PET-MAD-S 1.6 (machine-learned potential) run on Ba2 Ca1 S1 Se3 Sr1 (Pm) finished: bulk modulus = 45 GPa
SevenNet-l3i5 (machine-learned potential) run on Al1 Cr5 V6 (Immm) finished: bulk modulus = 221 GPa
r²SCAN run on Mn2AlGaGe2 (Imma) finished: bulk modulus = 95 GPa
GGA-PBEsol run on marcasite-type platinum dibismuthide finished: bulk modulus = 91 GPa
GGA-PBEsol run on Al2 Ba1 Zn1 (R-3m) finished: bulk modulus = 43 GPa
PET-OMAD-S (machine-learned potential) run on TiTaSn (I4/mmm) finished: bulk modulus = 120 GPa
GGA-PBEsol run on Ge3 Pd4 Pt2 (Amm2) finished: bulk modulus = 192 GPa
r²SCAN run on FeCo5Al4 (P4/mmm) finished: bulk modulus = 161 GPa
PET-OMAD-S (machine-learned potential) run on Cu1 Se1 Y2 (Cmcm) finished: bulk modulus = 72 GPa
GGA-PBEsol run on Cd3Zn3TeS3Se2 (Cm) finished: bulk modulus = 60 GPa
r²SCAN run on Ba1 Ga4 O7 (P63/m) finished: bulk modulus = 150 GPa
GGA-PBEsol run on HfZrAs2S2 (Imm2) finished: bulk modulus = 114 GPa